Relaxed structures from a DFT study of Ca on Al's site next to Ga on Al's site in AlN (P63mc)

They can include metastable forms, forms that only their symmetry keeps from distorting, and reference structures, such as a clean host or a free molecule. Many lattices were held, and may come from another functional. Learned potentials proposed many of the starting structures, and made any amorphous part.

A supercell with the defect (78 Al, 1 Ca, 1 Ga and 80 N atoms, net moment 1 μB), relaxed in HSE06:
160
Lattice="-12.4285 0 0 6.2142 -5.3817 9.9579 -1.5536 13.4542 0" pbc="T T T"
Al -12.418 1.801 0.028
Al -9.321 1.795 0.001
Al -6.22 1.799 0.042
Al -7.773 4.488 -0.001
Al -4.672 4.483 0.011
Al -1.546 4.486 0.011
Al -12.427 7.179 0.007
Al -10.879 9.868 0.009
Al -4.66 9.86 -0.001
Al -1.553 9.863 0.008
Al -3.118 12.542 0.022
Al -6.213 12.551 0.042
Al -3.109 1.803 0.087
N -10.88 -0.888 1.888
N -7.758 -0.889 1.892
N -4.656 -0.926 1.942
N -1.559 -0.897 1.912
N -9.326 1.793 1.901
N -6.237 1.812 1.94
N 0.004 1.797 1.917
N -10.877 4.476 1.892
N -7.771 4.486 1.9
N -4.659 4.484 1.907
N -1.551 4.483 1.9
N -9.319 7.166 1.887
N -6.212 7.171 1.896
N -3.11 7.169 1.89
N 0 7.179 1.911
N -10.878 9.867 1.925
N -7.761 9.863 1.891
N -4.657 9.862 1.895
N -1.549 9.865 1.912
N -3.082 1.814 1.963
Al -10.873 0.901 2.496
Al -7.773 0.903 2.497
Al -4.664 0.896 2.458
Al -1.546 0.897 2.516
Al -9.321 3.586 2.488
Al -6.219 3.596 2.504
Al -3.105 3.601 2.518
Al 0 3.591 2.501
Al -10.869 6.268 2.473
Al -7.765 6.275 2.485
Al -4.661 6.278 2.493
Al -1.562 6.275 2.482
Al -9.303 8.956 2.454
Al -6.208 8.965 2.48
Al -3.113 8.96 2.478
Al -0.007 8.965 2.513
Al -4.657 11.649 2.509
Al -10.873 11.687 2.453
Al -7.769 11.655 2.49
Al -1.554 11.668 2.483
N -9.316 -1.753 4.345
N -9.291 8.953 4.35
N -6.219 -1.795 4.389
N -3.1 -1.8 4.404
N 0.001 -1.769 4.367
N -7.768 0.905 4.394
N -4.662 0.897 4.38
N -1.552 0.902 4.405
N 1.554 0.903 4.396
N -9.316 3.582 4.387
N -6.212 3.597 4.4
N -3.113 3.595 4.406
N -0.003 3.591 4.397
N -7.762 6.274 4.385
N -4.663 6.28 4.393
N -1.574 6.266 4.365
N 1.572 6.259 4.356
N -6.207 8.963 4.377
N -3.121 8.957 4.363
N 0.007 8.97 4.458
Al -10.824 9.901 4.817
Al -7.759 -0.882 4.965
Al -4.658 -0.892 4.969
Al -1.554 -0.89 4.989
Al 1.55 -0.891 4.968
Al -9.319 1.794 4.982
Al -6.207 1.799 4.968
Al -3.115 1.795 4.975
Al -0.002 1.797 4.986
Al -7.767 4.481 4.979
Al -4.662 4.492 4.99
Al -1.559 4.482 4.994
Al 1.56 4.474 4.981
Al 0 7.106 4.963
Al -9.321 7.161 4.953
Al -6.213 7.174 4.977
Al -3.106 7.176 4.979
Al -7.749 9.865 4.951
Al -4.659 9.86 4.982
Al -1.607 9.898 4.967
N 3.444 -3.348 6.711
N -6.149 -3.561 6.849
N -0.214 -3.455 6.799
N 0.004 6.908 6.794
N -3.144 -3.587 6.878
N -7.733 -0.859 6.87
N -4.66 -0.887 6.873
N 1.548 -0.9 6.878
N -1.584 -0.849 6.883
N -6.205 1.806 6.876
N -3.125 1.799 6.88
N -0.003 1.789 6.882
N 3.114 1.776 6.884
N -1.581 4.436 6.889
N 1.58 4.419 6.878
N -7.765 4.471 6.882
N -4.666 4.492 6.889
N -9.331 7.124 6.858
N -6.222 7.171 6.884
N -3.106 7.177 6.884
Ca 0.083 9.006 7.38
Al -6.195 -1.78 7.466
Al -3.11 -1.79 7.459
Al -0.055 -1.761 7.468
Al 3.138 -1.653 7.503
Al -7.747 0.926 7.472
Al -4.662 0.898 7.466
Al -1.57 0.92 7.469
Al 1.544 0.904 7.468
Al -6.209 3.592 7.472
Al -3.127 3.577 7.476
Al -0.003 3.579 7.465
Al 3.121 3.563 7.476
Al -1.558 6.231 7.463
Al 1.547 6.198 7.465
Al -7.763 6.254 7.47
Al -4.657 6.282 7.473
Ga -9.212 8.926 7.511
Al -6.198 8.961 7.475
Al -3.138 8.99 7.464
N -4.668 -4.483 9.371
N -1.557 -4.479 9.371
N 4.658 -4.483 9.434
N -6.217 -1.799 9.364
N -3.11 -1.794 9.364
N -0.005 -1.789 9.374
N 3.107 -1.794 9.374
N -4.667 0.895 9.37
N -1.556 0.902 9.369
N 1.553 0.892 9.366
N 4.666 0.896 9.371
N -6.214 3.589 9.375
N -3.116 3.588 9.381
N 0.001 3.584 9.366
N 3.114 3.581 9.375
N -7.775 6.277 9.371
N -4.663 6.281 9.378
N -1.551 6.276 9.371
N 1.554 6.271 9.37
N 1.562 -4.479 9.611
Al -1.551 4.485 9.95
Al -3.097 7.183 9.948
Al -4.66 -0.9 9.953
Al -3.109 1.79 9.952
Al -0.001 1.792 9.955
Al 3.105 1.787 9.956
Al -6.22 7.179 9.953
